Calculations on an O atom (bonded to 1 In and 2 Ga; to 2 In and 1 Ga without the defect; 2.84 Å from the defect) at interstitial H (charge -1; as H on metal; nearest metals In at 1.8 Å, Ga at 2.1 Å, Ga at 2.6 Å, Ga at 2.8 Å and Ga at 2.8 Å) in a-InGaZnO4 cooled at a rate of 3 × 10¹² K/s with LAK on r2SCAN geometries (remark: such values missed their lab check; a learned potential made the glass; usually not the lowest form at this charge; includes a lasting rearrangement of the glass) yield a quadrupole coupling C_Q of ¹⁷O of 2.61 MHz.